Relaxed structures from a DFT study of Bi on As's site at the As core of the 30° Shockley partial in GaAs (F-43m)

They can include metastable forms and reference structures, such as a clean host or a free molecule. Learned potentials proposed many of the starting structures, and made any amorphous part.

The defect in the dipole's cell (As287BiGa288), relaxed in r2SCAN:
576
Lattice="21.4436 -19.6645 0.9696 20.3312 19.6645 -0.8532 0 0 16.0337" pbc="T T T"
As 12.495 9.415 -0.362
Ga 28.723 10.219 -0.288
As 17.201 6.138 -0.185
As 24.152 6.12 -0.153
Ga 19.521 6.944 -0.153
Ga 26.459 6.933 -0.206
As 19.491 9.397 -0.164
As 26.426 9.383 -0.21
Ga 14.832 10.22 -0.235
Ga 21.807 10.208 -0.158
As 14.855 12.68 -0.206
Ga 24.114 13.478 -0.15
Ga 17.269 3.687 -0.121
Ga 24.22 3.669 -0.099
As 21.805 12.663 -0.123
Ga 17.187 13.49 -0.133
As 24.139 15.935 -0.073
Ga 15.24 0.416 0.03
Ga 22.03 0.4 0.044
As 17.249 15.944 -0.046
Ga 19.579 16.779 -0.019
As 12.996 -0.446 0.096
Ga 26.861 -2.858 0.236
Ga 12.979 -2.914 0.291
As 31.642 -3.585 0.394
Ga 10.737 -6.324 0.453
Ga 31.622 -6.065 0.494
As 10.753 -3.92 0.455
As 8.392 -7.013 0.596
Ga 6.104 -2.892 0.729
Ga 33.998 -2.807 0.861
As 6.123 -0.409 0.852
Ga 3.881 0.442 0.947
As 41.216 -0.423 1.099
Ga 38.928 0.412 1.16
As 4.21 2.886 1.203
As 34.159 -0.366 1.279
Ga 6.567 3.704 1.26
As 6.631 6.159 1.364
Ga 34.488 3.744 1.505
As 34.527 6.185 1.535
Ga 8.98 6.934 1.555
Ga 11.328 10.258 1.617
As 11.47 2.874 1.684
As 32.189 2.993 1.674
As 13.708 6.167 1.721
Ga 29.909 6.993 1.671
As 29.892 9.432 1.693
Ga 13.781 3.722 1.796
Ga 27.68 3.676 1.849
As 27.623 6.132 1.79
Ga 16.035 6.966 1.805
As 16.009 9.417 1.784
As 22.955 9.381 1.843
Ga 18.333 10.222 1.838
Ga 25.264 10.185 1.804
As 25.245 12.632 1.837
Bi 9.595 -0.579 1.883
As 18.437 2.858 1.909
As 25.383 2.854 1.909
Ga 20.749 3.67 1.919
As 20.68 6.121 1.861
Ga 22.991 6.93 1.852
As 18.342 12.675 1.875
Ga 20.661 13.491 1.893
As 23.222 -0.42 2.046
As 30.041 -0.409 1.954
Ga 25.522 0.402 2.008
As 20.707 15.946 1.977
Ga 23.022 16.779 1.958
As 16.286 -0.413 2.105
Ga 18.583 0.409 2.065
Ga 11.979 0.505 2.075
As 18.726 -16.789 2.209
Ga 21.037 -15.956 2.176
As 21.044 -3.685 2.188
Ga 16.413 -2.866 2.213
Ga 23.356 -2.87 2.191
As 21.104 -13.501 2.251
Ga 16.497 -12.67 2.311
Ga 23.423 -12.681 2.261
As 16.502 -10.22 2.334
As 23.448 -10.225 2.289
Ga 18.81 -9.405 2.29
Ga 25.772 -9.41 2.332
As 18.79 -6.953 2.272
As 25.766 -6.954 2.305
Ga 14.155 -6.162 2.349
Ga 21.101 -6.137 2.256
As 14.12 -3.706 2.301
As 28.051 -3.678 2.284
Ga 30.372 -2.821 2.32
Ga 28.092 -6.133 2.377
Ga 9.549 -3.184 2.448
Ga 32.168 0.654 2.376
As 30.449 -10.255 2.483
Ga 11.878 -9.448 2.464
As 11.863 -7.007 2.49
As 32.792 -6.932 2.535
Ga 7.212 -6.238 2.619
As 7.219 -3.802 2.68
Ga 35.134 -6.148 2.757
As 35.189 -3.691 2.843
Ga 7.307 0.502 2.833
Ga 37.544 -2.89 2.937
As 2.826 -0.42 2.973
Ga 0.542 0.421 3.034
As 37.786 -0.437 3.147
Ga 35.504 0.365 3.244
As 7.756 2.886 3.28
As 35.615 2.853 3.46
Ga 10.166 3.586 3.612
As 10.16 6.075 3.594
Ga 33.38 6.984 3.56
As 12.493 9.411 3.65
Ga 31.084 3.845 3.689
As 31.051 6.259 3.679
Ga 12.492 6.937 3.7
Ga 28.737 10.215 3.721
As 14.94 2.86 3.845
As 28.841 2.859 3.841
As 17.196 6.131 3.826
Ga 26.466 6.943 3.8
As 19.491 9.395 3.845
As 26.432 9.394 3.798
Ga 14.827 10.224 3.777
As 14.846 12.686 3.806
As 21.92 2.853 3.933
Ga 17.264 3.677 3.895
Ga 24.222 3.669 3.908
As 24.16 6.122 3.854
Ga 19.517 6.941 3.859
Ga 21.808 10.209 3.852
As 21.812 12.665 3.886
Ga 17.178 13.49 3.882
Ga 24.125 13.482 3.859
As 24.169 15.942 3.933
Ga 22.066 0.403 4.04
Ga 28.913 0.379 3.979
As 17.231 15.945 3.975
Ga 19.559 16.777 3.996
As 19.773 -0.417 4.061
As 26.628 -0.422 4.056
Ga 15.107 0.414 4.103
As 22.178 -16.782 4.174
Ga 17.575 -15.964 4.231
Ga 24.506 -15.949 4.185
As 17.58 -3.69 4.214
As 24.531 -3.691 4.219
Ga 19.881 -2.869 4.183
As 12.793 -0.427 4.215
As 17.639 -13.506 4.298
As 24.581 -13.494 4.269
Ga 19.948 -12.683 4.264
Ga 26.911 -12.677 4.332
As 19.965 -10.226 4.291
Ga 22.281 -9.409 4.289
As 15.329 -6.965 4.338
As 22.265 -6.955 4.27
Ga 17.632 -6.142 4.278
Ga 24.585 -6.143 4.294
Ga 12.952 -2.887 4.293
Ga 26.849 -2.866 4.252
As 13.051 -10.246 4.436
As 26.948 -10.217 4.351
Ga 15.35 -9.414 4.35
As 29.297 -6.931 4.408
As 31.658 -3.583 4.399
Ga 29.284 -9.404 4.459
Ga 10.687 -6.183 4.504
Ga 31.628 -6.064 4.5
As 10.665 -3.716 4.532
As 8.386 -7.003 4.606
Ga 6.156 -2.916 4.729
Ga 34.038 -2.845 4.854
As 6.342 -0.443 4.871
Ga 32.254 0.649 4.859
Ga 4.039 0.423 4.965
As 41.147 -0.423 5.129
Ga 38.86 0.415 5.202
As 4.234 2.881 5.209
As 34.376 -0.433 5.274
Ga 6.574 3.714 5.28
As 6.637 6.165 5.377
Ga 34.51 3.749 5.484
As 34.536 6.188 5.543
As 32.227 2.973 5.638
Ga 8.985 6.937 5.559
Ga 11.327 10.261 5.625
As 11.385 2.788 5.713
As 13.677 6.116 5.733
Ga 29.904 6.999 5.711
As 29.891 9.435 5.716
Ga 13.728 3.652 5.811
Ga 27.672 3.68 5.828
As 27.618 6.135 5.799
Ga 16.011 6.938 5.813
As 15.997 9.396 5.79
Ga 18.325 10.208 5.845
Ga 25.27 10.195 5.814
As 30.243 -0.352 5.948
As 18.447 2.859 5.917
As 25.377 2.854 5.919
Ga 20.756 3.673 5.927
As 20.686 6.124 5.869
Ga 22.997 6.934 5.858
As 22.961 9.386 5.851
As 25.257 12.645 5.85
As 18.34 12.664 5.879
Ga 20.659 13.485 5.898
Ga 18.617 0.41 6.046
Ga 25.485 0.401 6.046
As 20.71 15.941 5.977
Ga 23.024 16.778 5.956
As 16.332 -0.423 6.073
As 23.196 -0.423 6.073
As 18.712 -16.787 6.222
Ga 21.027 -15.954 6.188
As 21.042 -3.687 6.203
Ga 16.419 -2.876 6.211
Ga 23.352 -2.872 6.203
As 21.1 -13.499 6.261
Ga 16.504 -12.668 6.318
Ga 23.419 -12.674 6.272
As 16.505 -10.219 6.346
As 23.449 -10.219 6.298
Ga 18.812 -9.405 6.301
Ga 25.774 -9.403 6.344
As 18.789 -6.953 6.286
As 25.775 -6.945 6.314
Ga 14.166 -6.165 6.346
Ga 21.1 -6.139 6.268
As 14.126 -3.711 6.284
As 28.075 -3.659 6.288
Ga 30.401 -2.784 6.318
Ga 11.632 0.389 6.267
Ga 11.883 -9.464 6.447
Ga 28.104 -6.119 6.384
As 30.45 -10.253 6.49
As 11.878 -7.028 6.45
As 32.789 -6.929 6.546
Ga 7.228 -6.219 6.634
Ga 9.522 -3.018 6.628
As 7.223 -3.777 6.72
Ga 35.129 -6.145 6.777
As 35.173 -3.687 6.879
As 2.839 -0.418 6.934
Ga 37.523 -2.878 6.958
Ga 0.558 0.424 7.002
Ga 7.343 0.443 6.962
As 9.513 -0.617 7.245
As 37.701 -0.418 7.202
Ga 35.407 0.442 7.333
As 7.752 2.862 7.29
As 35.598 2.899 7.48
Ga 10.145 3.607 7.63
As 10.153 6.086 7.604
Ga 33.375 6.983 7.568
Ga 31.086 3.725 7.675
As 31.071 6.177 7.678
Ga 12.488 6.936 7.707
As 12.493 9.409 7.656
Ga 28.725 10.221 7.731
As 14.951 2.853 7.849
As 28.814 2.883 7.839
As 17.197 6.134 7.832
Ga 26.46 6.935 7.812
As 26.428 9.386 7.808
Ga 14.829 10.216 7.783
As 14.853 12.676 7.811
Ga 29.001 0.439 7.912
As 21.918 2.852 7.945
Ga 17.265 3.683 7.897
Ga 24.222 3.67 7.919
As 24.154 6.122 7.865
Ga 19.518 6.942 7.865
As 19.489 9.395 7.853
Ga 21.806 10.207 7.859
As 21.805 12.661 7.895
Ga 17.185 13.487 7.885
Ga 24.115 13.477 7.868
As 24.135 15.931 7.943
As 26.702 -0.411 8.032
As 17.246 15.942 7.971
Ga 19.575 16.777 8
As 19.739 -0.416 8.084
Ga 15.22 0.415 8.067
Ga 22.037 0.4 8.063
As 22.183 -16.781 8.176
Ga 17.576 -15.959 8.247
Ga 24.511 -15.949 8.188
As 17.568 -3.688 8.228
As 24.542 -3.684 8.225
Ga 19.871 -2.868 8.194
As 12.973 -0.459 8.151
As 17.638 -13.502 8.31
As 24.582 -13.494 8.272
Ga 19.948 -12.681 8.275
Ga 26.914 -12.68 8.344
As 19.969 -10.225 8.3
Ga 22.284 -9.407 8.3
As 22.272 -6.953 8.278
Ga 17.623 -6.142 8.29
Ga 24.592 -6.138 8.302
Ga 12.99 -2.921 8.301
Ga 26.861 -2.858 8.253
As 13.035 -10.235 8.449
As 26.947 -10.22 8.362
Ga 15.34 -9.415 8.36
As 15.318 -6.963 8.351
As 29.293 -6.933 8.418
As 31.641 -3.584 8.411
Ga 29.282 -9.406 8.468
Ga 10.732 -6.312 8.487
Ga 31.622 -6.065 8.511
As 10.76 -3.901 8.493
As 8.393 -7.01 8.614
Ga 6.098 -2.901 8.742
Ga 33.997 -2.807 8.878
As 6.134 -0.426 8.885
Ga 3.894 0.446 8.988
As 41.206 -0.424 9.121
Ga 38.921 0.413 9.18
As 4.216 2.888 9.223
As 34.158 -0.366 9.295
Ga 6.578 3.689 9.291
As 6.634 6.148 9.389
Ga 34.489 3.741 9.523
As 34.529 6.181 9.553
Ga 8.98 6.934 9.573
Ga 11.327 10.256 9.633
As 11.428 2.81 9.695
As 32.189 2.992 9.691
As 13.69 6.132 9.736
Ga 29.91 6.993 9.689
As 29.893 9.433 9.712
As 9.581 -0.624 9.777
Ga 13.745 3.676 9.812
As 27.624 6.133 9.807
Ga 16.019 6.947 9.821
As 16.001 9.403 9.801
Ga 25.273 10.201 9.821
As 18.438 2.858 9.925
As 25.385 2.855 9.926
Ga 20.75 3.672 9.935
Ga 27.681 3.677 9.866
As 20.682 6.124 9.878
Ga 22.995 6.936 9.869
As 22.963 9.389 9.859
Ga 18.327 10.214 9.855
As 18.339 12.669 9.891
As 25.264 12.652 9.853
Ga 20.658 13.487 9.91
As 30.041 -0.409 9.971
Ga 25.526 0.402 10.025
As 20.706 15.943 9.994
Ga 23.021 16.775 9.976
As 16.288 -0.416 10.123
As 23.228 -0.42 10.064
Ga 11.767 0.395 10.081
Ga 18.584 0.41 10.082
As 18.724 -16.788 10.227
Ga 21.035 -15.955 10.196
As 21.046 -3.686 10.207
Ga 16.413 -2.869 10.23
Ga 23.358 -2.87 10.208
As 21.103 -13.5 10.27
Ga 16.498 -12.671 10.329
Ga 23.422 -12.68 10.281
As 23.447 -10.225 10.307
Ga 18.812 -9.406 10.307
As 18.792 -6.954 10.29
As 25.765 -6.953 10.324
Ga 21.103 -6.138 10.274
As 14.122 -3.708 10.319
As 28.051 -3.678 10.301
Ga 30.372 -2.821 10.337
As 16.504 -10.221 10.352
Ga 25.771 -9.408 10.353
Ga 14.16 -6.162 10.366
Ga 28.092 -6.133 10.395
Ga 9.558 -3.015 10.422
Ga 32.167 0.653 10.394
As 30.448 -10.255 10.5
Ga 11.88 -9.451 10.48
As 11.868 -7.009 10.507
As 32.791 -6.933 10.551
Ga 7.235 -6.201 10.634
As 7.25 -3.756 10.691
Ga 35.133 -6.149 10.774
Ga 7.488 0.413 10.77
As 35.187 -3.692 10.86
Ga 37.542 -2.891 10.955
As 2.816 -0.424 10.99
Ga 0.535 0.423 11.052
As 37.78 -0.438 11.164
Ga 35.5 0.364 11.261
As 7.797 2.828 11.281
As 35.614 2.853 11.478
Ga 10.172 3.592 11.621
As 10.163 6.077 11.608
Ga 33.381 6.981 11.575
Ga 31.084 3.845 11.706
As 31.051 6.259 11.696
Ga 12.493 6.935 11.714
As 12.494 9.409 11.665
Ga 28.737 10.222 11.736
As 17.193 6.128 11.842
Ga 26.467 6.947 11.816
As 26.433 9.398 11.815
Ga 14.827 10.222 11.792
As 14.845 12.684 11.822
As 14.933 2.857 11.858
As 21.921 2.854 11.949
As 28.842 2.859 11.858
Ga 17.259 3.674 11.909
Ga 24.223 3.671 11.924
As 24.161 6.124 11.87
Ga 19.515 6.94 11.874
As 19.491 9.394 11.86
Ga 21.808 10.21 11.867
As 21.816 12.666 11.902
Ga 17.177 13.489 11.898
Ga 24.13 13.486 11.874
As 24.177 15.945 11.947
Ga 28.914 0.379 11.997
As 17.231 15.944 11.991
Ga 19.558 16.775 12.012
As 19.777 -0.417 12.074
As 26.629 -0.422 12.074
Ga 15.071 0.412 12.092
Ga 22.069 0.404 12.056
As 22.18 -16.781 12.191
Ga 17.573 -15.964 12.249
Ga 24.509 -15.95 12.204
As 17.579 -3.691 12.233
As 24.531 -3.69 12.237
Ga 19.881 -2.869 12.2
As 12.753 -0.437 12.192
As 17.638 -13.505 12.316
As 24.581 -13.495 12.287
Ga 19.947 -12.682 12.282
As 19.964 -10.226 12.309
Ga 22.28 -9.409 12.307
As 22.266 -6.955 12.288
Ga 17.633 -6.143 12.295
Ga 24.585 -6.141 12.312
Ga 12.943 -2.889 12.31
Ga 26.849 -2.866 12.27
Ga 26.914 -12.683 12.352
As 26.949 -10.221 12.369
Ga 15.35 -9.414 12.367
As 15.33 -6.964 12.356
As 29.297 -6.932 12.425
As 31.658 -3.583 12.416
As 13.054 -10.25 12.45
Ga 29.283 -9.404 12.477
Ga 10.677 -6.157 12.495
Ga 31.628 -6.065 12.517
As 10.646 -3.683 12.504
As 8.385 -6.994 12.623
Ga 6.163 -2.899 12.742
As 6.384 -0.433 12.829
Ga 34.037 -2.845 12.871
Ga 4.067 0.421 12.949
Ga 32.253 0.649 12.877
As 41.14 -0.424 13.143
Ga 38.855 0.415 13.218
As 4.245 2.876 13.222
As 34.375 -0.433 13.292
Ga 6.598 3.676 13.285
As 6.646 6.139 13.384
Ga 34.509 3.75 13.502
As 34.535 6.189 13.561
Ga 8.986 6.933 13.574
Ga 11.327 10.26 13.64
As 11.398 2.799 13.719
As 32.227 2.973 13.655
As 13.682 6.121 13.749
Ga 29.903 7.001 13.726
As 29.891 9.437 13.73
Ga 13.734 3.66 13.829
Ga 27.671 3.681 13.844
As 27.618 6.136 13.815
Ga 16.014 6.941 13.83
As 15.999 9.398 13.806
Ga 25.271 10.197 13.831
As 18.445 2.86 13.93
As 25.376 2.854 13.935
Ga 20.755 3.673 13.942
As 20.685 6.125 13.884
Ga 22.997 6.935 13.874
As 22.962 9.387 13.867
Ga 18.326 10.21 13.861
As 25.258 12.647 13.867
As 18.342 12.665 13.895
Ga 20.661 13.486 13.913
As 30.243 -0.352 13.965
Ga 18.611 0.411 14.05
As 20.714 15.942 13.992
Ga 23.029 16.779 13.969
As 16.325 -0.42 14.06
As 23.195 -0.422 14.091
Ga 25.485 0.401 14.064
As 18.711 -16.787 14.238
Ga 21.026 -15.954 14.205
As 21.041 -3.686 14.22
Ga 16.411 -2.872 14.224
Ga 23.352 -2.871 14.22
Ga 11.629 0.393 14.238
As 21.099 -13.499 14.278
Ga 16.503 -12.667 14.335
Ga 23.418 -12.674 14.288
As 23.449 -10.219 14.314
Ga 18.811 -9.404 14.319
As 18.788 -6.952 14.304
As 25.774 -6.945 14.331
Ga 21.099 -6.139 14.286
As 14.116 -3.706 14.303
As 28.075 -3.659 14.305
Ga 30.4 -2.784 14.336
As 16.504 -10.218 14.364
Ga 25.774 -9.402 14.359
As 11.872 -7.022 14.442
Ga 14.162 -6.161 14.36
Ga 28.104 -6.12 14.401
As 30.45 -10.256 14.506
Ga 11.881 -9.459 14.453
As 32.789 -6.93 14.562
Ga 9.526 -3.011 14.612
Ga 7.228 -6.21 14.653
As 7.225 -3.768 14.735
Ga 35.129 -6.145 14.793
As 35.173 -3.688 14.895
As 2.846 -0.417 14.92
Ga 7.357 0.434 14.941
Ga 37.523 -2.878 14.975
Ga 0.563 0.423 15.005
As 9.531 -0.613 15.128
As 37.701 -0.418 15.219
As 7.765 2.854 15.313
Ga 35.407 0.443 15.352
As 35.598 2.9 15.498
Ga 10.159 3.611 15.638
As 10.159 6.089 15.621
Ga 33.373 6.988 15.584
Ga 31.085 3.726 15.692
As 31.07 6.178 15.694
Ga 12.494 6.944 15.722
Ga 29 0.439 15.929
As 14.958 2.859 15.866
As 28.813 2.883 15.856
As 26.701 -0.41 16.049
As 21.916 2.851 15.961
As 19.73 -0.415 16.095
As 22.186 -16.782 16.189
Ga 24.514 -15.952 16.199
As 17.563 -3.685 16.242
As 24.541 -3.683 16.242
Ga 19.868 -2.866 16.209
Ga 17.576 -15.959 16.264
As 17.637 -13.501 16.327
As 24.584 -13.496 16.285
Ga 19.947 -12.681 16.292
Ga 26.917 -12.686 16.347
As 19.968 -10.225 16.318
Ga 22.283 -9.407 16.316
As 22.271 -6.952 16.295
Ga 17.619 -6.139 16.305
Ga 24.591 -6.137 16.318
As 26.949 -10.224 16.372
Ga 15.337 -9.413 16.376
As 15.313 -6.96 16.366
As 29.294 -6.934 16.434
As 13.03 -10.227 16.462
Ga 29.283 -9.408 16.483
